Crystal  Space group  Method  Result
LaSb3Te6  P2_1/m  HSE06  calculated bandgap energy 0.83 eV
IrRu7O16  Immm  r²SCAN  calculated density 7.62 g/cm³; energy relative to competing phases 0 meV atom⁻¹; crystal binding energy relative to isolated atoms 5.19 eV atom⁻¹; N(EF) 0.35 per eV per atom
Ca3Cs2Br8  C2/m  GW (G0W0 from r2SCAN)  calculated bandgap energy 7.40 eV
popovite (Cu5O10As2)  -  r²SCAN  maximum atomic magnetic moment μ_max 0.64 μB; magnetization 0.00 T; energy gain of the FM state over the most stable alternative spin configuration -13 meV per magnetic atom
GaBiSe3  P2_1/m  r2SCAN+rVV10  calculated density 6.08 g/cm³; crystal binding energy relative to isolated atoms 3.24 eV atom⁻¹
Mn3Li2F8  R-3m  r2SCAN+U  V/N 12.3 Å³ per atom
Mg2SrAs2  P-3m1  HSE06  calculated direct gap Eg^dir 2.32 eV
HgCdTeS  R3m  r2SCAN+rVV10  net magnetization 0.00 μ_B/atom
monocalcium aluminate-II (110)  -  r²SCAN  specific surface energy 1.50 J/m^2
chalcopyrite CaGeN2  -  QSGW with the vertex  bandgap Eg (QSGW + vertex) 4.69 eV; lowest direct QP bandgap (QSGW incl. vertex correction) 4.69 eV
SnHgCs2Se4 (110)  I-42m  r²SCAN  valence band maximum below the vacuum level 3.49 eV
Zn2CdTe3  Cc  r2SCAN+rVV10  net magnetization 0.00 μ_B/atom